ordered Sn2.5Si1.5Pb [Imm2, #44], in the unit cell of Sn5Ge2Si3
functional: optB88-vdW
calculated E_gap: 0.0 eV

GdCr2Ge2 [I4/mmm]
functional: r2SCAN+SOC
density of states within about 0.2 eV of the Fermi energy: 0.394 states/eV per atom
largest single-site spin moment (m_max): 6.812 μ_B
magnitude of the largest atomic orbital magnetic moment: 0.019 μ_B

β-InSe [P6_3/mmc, #194], at 2 gigapascals
functional: HSE06+D3
volume: 28 Å³ per atom

Hf3V2C3N2 [I4/mmm, #139]
functional: DFT (LDA)
density of states within about 0.2 eV of the Fermi energy: 0.493 states/eV per atom

CeSi [Pnma, #62], -0.8% uniaxial deformation along [010]
functional: DFT-PBEsol
maximum distance from Ce to its first-shell neighbors: 3.171 angstrom
average Poisson strain: 0.222 %

Na2SiMoN4 [I-4, #82], +3% equibiaxial strain in (001)
functional: DFT-r2SCAN
average electron effective mass: 1.13 m₀

Bi2S3 [Pccn]
functional: DFT-r2SCAN
calculated lowest direct bandgap: 1.956 eV
lab value: Bi2S3 (Pnma): smallest direct gap 1.7 eV (electrodeposited film)

Sc3Hf3MnTeSe [P-6, #174], ferromagnetic
functional: WC
density of states within about 0.4 eV of the Fermi energy: 0.962 states/eV per atom
spin polarization ratio near the Fermi energy: -0.21 %
largest single-site spin moment (m_max): 0.730 μ_B

Hf2ZrVMn2Si4 [Cm, #8], +2.4% uniaxial deformation along [010]
functional: DFT-HSE06
density of states within about 0.2 eV of the Fermi energy: 0.374 states/eV per atom
total energy per atom referenced to zero strain: 5.696 meV/atom
axial stress under uniaxial loading (tensile positive): 4.782 GPa

ordered Cs0.25K0.25Na0.5CdP [I4mm, #107]
functional: DFT-r2SCAN
E_f: -0.4 eV per atom

Nb5Mn4Co [P4/mmm, #123]
functional: DFT-PBEsol
density of states within about 0.2 eV of the Fermi energy: 0.506 states/eV per atom
spin polarization ratio near the Fermi energy: 15.37 %
largest single-site spin moment (m_max): 1.221 μ_B

Ti2Co3Ni2Al3 [P4mm], +4.5% uniaxial strain along [100], other dimensions held
functional: DFT-PBEsol
average distance from each atom to its closest neighbor: 2.519 angstrom
min. Ni–1NN distance: 2.511 angstrom
maximum distance from Ni to its first-shell neighbors: 2.962 angstrom

NbFeGa5 [P4/mmm]
functional: PET-OMat-S (machine-learned potential)
elastic stiffness coefficient c44: 63.62 GPa
Voigt-Reuss-Hill Poisson ratio ν_VRH: 0.287
aggregate compressional wave velocity V_P: 4.979 km/s
S-wave velocity of the polycrystalline material: 2.721 km/s
elastic Debye temperature θ_D: 360.0 K

NbSnO4 [Cmmm, #65]
functional: DFT-r2SCAN
crystal density: 6.307 g/cm^3
average distance from each atom to its closest neighbor: 2.034 angstrom
length of lattice vector a: 6.778 angstrom
length of lattice vector b: 6.899 angstrom
c: 3.103 angstrom
mean bond length between the Sn site and its 6 nearest neighbours: 2.074 angstrom

PbCO3 [R32]
functional: DFT-HSE06
calculated lowest direct bandgap: 5.064 eV
lab value: PbCO3 (Pnma): band gap 4.4 eV

In3Ga3P5As [P3m1, #156], -1% uniaxial deformation along [1-100]
functional: DFT-r2SCAN
volume: 23 Å³ per atom